DFT results

When an O atom (bonded to 1 In and 3 Zn; 3.32 Å from the defect) at an O vacancy holding one H (charge -1; as H on metal; the missing O was bonded to 2 In and 1 Zn; nearest metals In at 2.0 Å, In at 2.1 Å, Zn at 2.7 Å, Zn at 3.5 Å and In at 3.6 Å) in InGaZnO4 (amorphous, low density, 5.53 g/cm³) is calculated with r²SCAN (remark: not checked against measurements; a learned potential made the glass; it may ionize in a larger cell; metals trap two of the electrons, and in HSE06 such forms are almost never as stable as charge +1; without the cell's charged background, about 0.2 eV higher per unit of positive charge; with the core hole its sign may differ), the O 1s XPS binding energy shift (initial-state approximation) referenced to the mean of all O sites in the defect-free film is 0.05 eV and the initial-state contribution to the O 1s binding energy shift, referenced to the same atom with no defect present is -0.07 eV.